DFT results

a 4-layer stack of GaS in AbbA BaaB AbbA BaaB stacking, sites lettered from the bottom, anions in capitals
functional: rev-vdW-DF2
remark: not checked against measurements
change in average atomic-site electrostatic potential from layer 1 to layer 2 (numbered from the bottom up): 7.9 mV
change in average atomic-site electrostatic potential from layer 2 to layer 3 (numbered from the bottom up): 0.0 mV
change in average atomic-site electrostatic potential from layer 3 to layer 4 (numbered from the bottom up): -7.9 mV